DFT results

| compound | space group | method | minimum scandium–nickel bond distance d_min [angstrom] | minimum yttrium–nickel bond distance d_min [angstrom] |
|---|---|---|---|---|
| YScNi2 | #225 | r²SCAN | 2.83 | 2.83 |